| compound | case | functional | remark | solute binding energy relative to an interstitial site in bulk Mo, negative if bound [eV] |
|---|---|---|---|---|
| O at the Σ19 (116)[1-10] symmetric tilt grain boundary in bcc Mo | most stable interstitial site, one solute atom per 0.61 nm² | DFT-r2SCAN | this method missed its lab check | -2.74 |